Calculated properties

(111)-oriented aluminum with 1.2 × 10¹⁴ chlorine atoms/cm² added to its bare surface, recoil ejection of AlCl from the surface, kick along the outward normal to the group fragment of 1 Al and 1 Cl as a whole, which has 6 Al-Al bonds to the surface and whose Al lies 2.18 Å below the highest atom, 0.83 nm² cell at 0 K; r²SCAN molecular dynamics (remark: not checked against measurements); outward kinetic energy left to the fragment of 1 Al and 1 Cl once it has escaped (estimated after a recoil of 2.819 eV) 0.03 eV; outward kinetic energy left to the fragment of 1 Al and 1 Cl once it has escaped (estimated after a recoil of 2.974 eV) 0.19 eV; outward kinetic energy left to the fragment of 1 Al and 1 Cl once it has escaped (estimated after a recoil of 3.701 eV) 0.96 eV